Simulation summary

r2SCAN on HSE06 geometries predicts that Mn on Ga's site next to Si on Ga's site in wurtzite GaN (space group P63mc) (charge 0, spin 5/2, about Cs symmetry, nucleus: Si with 4 N at 1.74 to 1.79 Å, part of the defect, 3.18 Å from the atom with the most spin) (remark: the isotropic part lacks core polarization) has a ²⁹Si isotropic hyperfine coupling constant of -3.18 MHz and a ²⁹Si anisotropic hyperfine parameter b (with A∥ = a + 2b) of -0.48 MHz.
r²SCAN gives polar orthorhombic (Pca21) HfO₂ with Mg on 3.12% of the cation sites and W on 3.12% of the cation sites (0 GPa, Hf₃₀MgWO₆₄ quasirandom supercell, single configuration) (remark: not checked against measurements) a lattice constant a of 5.244 Å, a b-axis lattice parameter of 5.022 Å and a unit-cell edge c of 5.055 Å.
binary-encounter-Bethe (BEB) theory on G0W0 levels//ωB97X-D3(BJ) gives gaseous PF5 (name: phosphorus pentafluoride) (remark: not checked against measurements) a total ionisation cross section σ_ion for 20 eV electrons of 0.570 Å², a total ionisation cross section σ_ion for 30 eV electrons of 2.89 Å², a total ionisation cross section σ_ion for 50 eV electrons of 5.71 Å², a total ionisation cross section σ_ion for 70 eV electrons of 7.03 Å², a total ionisation cross section σ_ion for 100 eV electrons of 7.74 Å² and a total ionisation cross section σ_ion for 200 eV electrons of 7.31 Å².
rev-vdW-DF2//r2SCAN+rVV10 gives the etch step (*O)2SiF2 + HF(g) → (*O)SiF3 + *OH (HF breaking the Si-O back bond; once the site has reacted with 1 HF) on amorphous SiO2 with 4.1 F per nm² (at the Si that starts bonded to F at 1.56, F at 1.57, O at 1.60 and O at 1.60 Å, whose 1.60 Å bond breaks, 1.45 nm² cell) (remark: r2SCAN+rVV10 missed its lab check on barriers; one patch of a glass that a learned potential made; one site of one small amorphous model; the surface is metastable, as it has a lower form) a barrier height ΔE‡ above the adsorbed pre-reaction complex of 1.05 eV, an E(TS) − E(separated reactants) of 0.74 eV, a back-reaction barrier of 1.08 eV and an overall energy barrier (largest rise from any state to a later one) of 1.05 eV.
one-shot HSE06 on r2SCAN+rVV10 orbitals and geometries gives a freestanding Hf₀.₅Zr₀.₅O₂ membrane with (100) faces and 6 cation layers, derived from the antipolar orthorhombic Pbca polymorph (indices based on a 10.0 × 5.2 × 5.1 Å unit cell, alternating Hf/Zr layers, 2 extra O (peroxo) per 27 Å² on each side) (remark: not checked against measurements; the k-mesh can miss a band edge) an E_ea relative to the bulk conduction-band edge (mean of both sides) of 4.62 eV.
HSE06 predicts that Ru on Ga's site in zinc-blende GaP (space group F-43m) (charge -1, spin 1, about C3v symmetry, nucleus: P with 1 Ru at 2.27 Å and 3 Ga at 2.36 to 2.37 Å, 2.27 Å from the atom with the most spin) (remark: the ground state is unsure; the isotropic part lacks core polarization) has a ³¹P HFC A_xx (principal value of smallest magnitude) of -35.7 MHz, a ³¹P hyperfine parameter A_yy (principal value of intermediate magnitude) of -35.7 MHz and a largest-magnitude eigenvalue of A(³¹P) of -47.5 MHz.
rev-vdW-DF2 gives the band of the Si-N stretch of NH2 bonded to Si (4 modes per cell) at the reacting site before the step N-H* + HfCl4 → N-HfCl3* + HCl on Si(100)-(2×1), with one NH2 and one H on each dimer, and every NH2 on the same side of the row (1.2 nm² cell) (remark: not checked against measurements) a surface-normal component of the infrared intensity per cell of 38 km/mol.
binary-encounter-Bethe (BEB) theory on G0W0 levels//ωB97X-D3(BJ) gives gaseous AlMe2(dmae) (name: (2-dimethylaminoethoxo)dimethylaluminium) (remark: this method missed its lab check) a σ_max (total electron-impact ionization) of 25.0 Å².